Computed values

Crystal; Symmetry; Case; Method; Remark; Result
Ti2CN; I41/amd, #141; aluminum diffusion via vacancies, ordered alloy, substitutional on the Ti site, paired with a Ti vacancy; RPBE on r²SCAN geometries; "the same calculation in r2SCAN missed its lab check; diffusion in real samples may be far faster"; Ea for diffusion, equilibrium cv, vs. bulk Ti 9.10 eV
Rh; Fm-3m, #225; molybdenum diffusion via vacancies, replacing rhodium, with a rhodium-site vacancy as its partner; RPBE on r²SCAN geometries; "the same calculation in r2SCAN missed its lab check on differences between solutes; a lower, disordered structure isn't counted"; "activation energy for diffusion including vacancy formation, thermal equilibrium vacancies 3.67 eV; diffusion activation energy at constant vacancy concentration 1.92 eV"
MoSi2; I4/mmm; Ti migration by the vacancy mechanism, on Mo's site, paired with a vacancy of Mo, rich limits set by the pure elements or spontaneous vacancies, ignoring other compounds; RPBE on r²SCAN geometries; "the same calculation in r2SCAN missed its lab check; may not be converged with the cell's size; a structure wasn't relaxed in its final electronic state; an upper bound; diffusion in real samples may be far faster"; "activation energy of diffusion with equilibrium vacancies, Mo-rich 9.25 eV; activation energy of diffusion with equilibrium vacancies, Si-rich 7.87 eV"
TiB2; P6/mmm, #191; silicon diffusion via vacancies, Ti-site species + V_Ti pair, chemical-potential range cut off by elemental precipitation or spontaneous vacancies, stability against other compounds not imposed; r2SCAN meta-GGA; "this method missed its lab check; may not be converged with the cell's size; an upper bound; diffusion in real samples may be far faster"; "activation energy of diffusion with equilibrium vacancies, Ti-rich 9.29 eV; activation energy of diffusion with equilibrium vacancies, B-rich 5.92 eV"
Ir; Fm-3m, #225; hafnium diffusion via vacancies, replacing iridium, with an iridium-site vacancy as its partner; RPBE on r²SCAN geometries; the same calculation in r2SCAN missed its lab check on differences between solutes; "activation energy for diffusion including vacancy formation, thermal equilibrium vacancies 3.80 eV; diffusion activation energy at constant vacancy concentration 2.32 eV"
WSi2; I4/mmm, #139; titanium diffusion via vacancies, W-site species + V_W pair, chemical-potential range cut off by elemental precipitation or spontaneous vacancies, stability against other compounds not imposed; RPBE on r²SCAN geometries; "the same calculation in r2SCAN missed its lab check; may not be converged with the cell's size; an upper bound; diffusion in real samples may be far faster"; "activation energy of diffusion with equilibrium vacancies, W-rich 9.18 eV; activation energy of diffusion with equilibrium vacancies, Si-rich 8.27 eV"
MoN; Pnma, #62; silicon diffusion via vacancies, substituting for Mo, with an Mo vacancy partner, cell setting b < c < a, rich conditions bounded by the elemental phases or by spontaneous vacancy formation, other compounds neglected; optB86b-vdW on r²SCAN geometries; "the same calculation in r2SCAN missed its lab check; the perfect host can distort, which makes this less sure; a structure wasn't relaxed in its final electronic state; may not be converged with the cell's size; diffusion in real samples may be far faster"; "activation energy of diffusion with equilibrium vacancies, Mo-rich 3.25 eV; activation energy of diffusion with equilibrium vacancies, N-rich 2.17 eV"
HfN; Fm-3m, #225; aluminum diffusion via vacancies, Hf-site species + V_Hf pair, chemical-potential range cut off by elemental precipitation or spontaneous vacancies, stability against other compounds not imposed; RPBE on r²SCAN geometries; "the same calculation in r2SCAN missed its lab check; diffusion in real samples may be far faster"; "activation energy of diffusion with equilibrium vacancies, Hf-rich 4.45 eV; activation energy of diffusion with equilibrium vacancies, N-rich 3.68 eV"
Ti5Si3; P63/mcm; Ru migration by the vacancy mechanism, on Ti's site, paired with a vacancy of Ti, rich limits set by the pure elements or spontaneous vacancies, ignoring other compounds; RPBE on r²SCAN geometries; "the same calculation in r2SCAN missed its lab check; diffusion in real samples may be far faster"; "activation energy of diffusion with equilibrium vacancies, Ti-rich 5.35 eV; activation energy of diffusion with equilibrium vacancies, Si-rich 4.14 eV"
Ti2N; P42/mnm, #136; silver diffusion via vacancies, Ti-site species + V_Ti pair, chemical-potential range cut off by elemental precipitation or spontaneous vacancies, stability against other compounds not imposed; optB86b-vdW on r²SCAN geometries; "the same calculation in r2SCAN missed its lab check; diffusion in real samples may be far faster"; "activation energy of diffusion with equilibrium vacancies, Ti-rich 5.57 eV; activation energy of diffusion with equilibrium vacancies, N-rich 3.39 eV"
ZrB2; P6/mmm; Al migration by the vacancy mechanism, on Zr's site, paired with a vacancy of Zr, rich limits set by the pure elements or spontaneous vacancies, ignoring other compounds; optB86b-vdW on r²SCAN geometries; "the same calculation in r2SCAN missed its lab check; may not be converged with the cell's size; diffusion in real samples may be far faster"; "activation energy of diffusion with equilibrium vacancies, Zr-rich 10.26 eV; activation energy of diffusion with equilibrium vacancies, B-rich 7.11 eV"
NiAl; Pm-3m; Mg migration by the vacancy mechanism, on Ni's site, paired with a vacancy of Ni, rich limits set by the pure elements or spontaneous vacancies, ignoring other compounds; optB86b-vdW on r²SCAN geometries; "the same calculation in r2SCAN missed its lab check; an upper bound; diffusion in real samples may be far faster"; "activation energy of diffusion with equilibrium vacancies, Ni-rich 3.50 eV; activation energy of diffusion with equilibrium vacancies, Al-rich 2.44 eV"
Ta4N3; I4/mmm, #139; ruthenium diffusion via vacancies, on the Ta site next to a vacancy of Ta, ordered alloy, rich-limit μ from the elements or from spontaneous vacancy formation, ignoring other compounds; PBEsol on r²SCAN geometries; "the same calculation in r2SCAN missed its lab check; diffusion in real samples may be far faster"; "activation energy of diffusion with equilibrium vacancies, Ta-rich 4.71 eV; activation energy of diffusion with equilibrium vacancies, N-rich 3.70 eV"
Mo2C; Pbcn, #60; aluminum diffusion via vacancies, substituting for Mo, with an Mo vacancy partner, cell setting a < c < b, rich conditions bounded by the elemental phases or by spontaneous vacancy formation, other compounds neglected; RPBE on r²SCAN geometries; "the same calculation in r2SCAN missed its lab check; diffusion in real samples may be far faster"; "activation energy of diffusion with equilibrium vacancies, Mo-rich 4.94 eV; activation energy of diffusion with equilibrium vacancies, C-rich 4.67 eV"
HfB2; P6/mmm, #191; copper diffusion via vacancies, Hf-site species + V_Hf pair, chemical-potential range cut off by elemental precipitation or spontaneous vacancies, stability against other compounds not imposed; PBEsol on r²SCAN geometries; "the same calculation in r2SCAN missed its lab check; may not be converged with the cell's size; an upper bound; diffusion in real samples may be far faster"; "activation energy of diffusion with equilibrium vacancies, Hf-rich 9.89 eV; activation energy of diffusion with equilibrium vacancies, B-rich 6.66 eV"
Ta2C; P-3m1; Ni migration by the vacancy mechanism, on Ta's site, paired with a vacancy of Ta, rich limits set by the pure elements or spontaneous vacancies, ignoring other compounds; optB86b-vdW on r²SCAN geometries; "the same calculation in r2SCAN missed its lab check; diffusion in real samples may be far faster"; "activation energy of diffusion with equilibrium vacancies, Ta-rich 7.86 eV; activation energy of diffusion with equilibrium vacancies, C-rich 6.87 eV"
MoC; P-6m2; Ru migration by the vacancy mechanism, on C's site, paired with a vacancy of C, rich limits set by the pure elements or spontaneous vacancies, ignoring other compounds; optB86b-vdW on r²SCAN geometries; "the same calculation in r2SCAN missed its lab check; may not be converged with the cell's size; an upper bound; diffusion in real samples may be far faster"; "activation energy of diffusion with equilibrium vacancies, Mo-rich 3.27 eV; activation energy of diffusion with equilibrium vacancies, C-rich 3.72 eV"
Al3Sc; Pm-3m, #221; magnesium diffusion via vacancies, Al-site species + V_Al pair, chemical-potential range cut off by elemental precipitation or spontaneous vacancies, stability against other compounds not imposed; PBEsol on r²SCAN geometries; "the same calculation in r2SCAN missed its lab check; diffusion in real samples may be far faster"; "activation energy of diffusion with equilibrium vacancies, Al-rich 2.61 eV; activation energy of diffusion with equilibrium vacancies, Sc-rich 1.98 eV"
TiAl3; I4/mmm, #139; sodium diffusion via vacancies, Al-site species + V_Al pair, chemical-potential range cut off by elemental precipitation or spontaneous vacancies, stability against other compounds not imposed; optB86b-vdW on r²SCAN geometries; "the same calculation in r2SCAN missed its lab check; an upper bound; diffusion in real samples may be far faster"; "activation energy of diffusion with equilibrium vacancies, Ti-rich 2.75 eV; activation energy of diffusion with equilibrium vacancies, Al-rich 3.29 eV"
TiSi2; Fddd, #70; hafnium diffusion via vacancies, Ti sublattice, paired with V_Ti, lattice parameters a < b < c, rich limits at the elemental references or the onset of spontaneous vacancy formation, other compounds not considered; RPBE on r²SCAN geometries; "the same calculation in r2SCAN missed its lab check; an upper bound; diffusion in real samples may be far faster"; "activation energy of diffusion with equilibrium vacancies, Ti-rich 7.46 eV; activation energy of diffusion with equilibrium vacancies, Si-rich 5.91 eV"
Cu; Fm-3m, #225; iridium diffusion via vacancies, replacing copper, with a copper-site vacancy as its partner; optB86b-vdW on r²SCAN geometries; the same calculation in r2SCAN missed its lab check on differences between solutes; "activation energy for diffusion including vacancy formation, thermal equilibrium vacancies 2.52 eV; diffusion activation energy at constant vacancy concentration 1.38 eV"
Os; P63/mmc, #194; copper diffusion via vacancies, replacing osmium, with an osmium-site vacancy as its partner; RPBE on r²SCAN geometries; the same calculation in r2SCAN missed its lab check on differences between solutes; "activation energy for diffusion including vacancy formation, thermal equilibrium vacancies 5.47 eV; diffusion activation energy at constant vacancy concentration 2.39 eV"
TiAlN2; I41/amd; Ru migration by the vacancy mechanism, an ordered alloy, on N's site, paired with a vacancy of N; PBEsol on r²SCAN geometries; "the same calculation in r2SCAN missed its lab check; a lower path may be missing; diffusion in real samples may be far faster"; diffusion activation energy at the equilibrium vacancy concentration, N2 reference 6.16 eV
TaN; P-6m2, #187; ruthenium diffusion via vacancies, N-site species + V_N pair, chemical-potential range cut off by elemental precipitation or spontaneous vacancies, stability against other compounds not imposed; optB86b-vdW on r²SCAN geometries; "the same calculation in r2SCAN missed its lab check; may not be converged with the cell's size; diffusion in real samples may be far faster"; "activation energy of diffusion with equilibrium vacancies, Ta-rich 3.94 eV; activation energy of diffusion with equilibrium vacancies, N-rich 6.61 eV"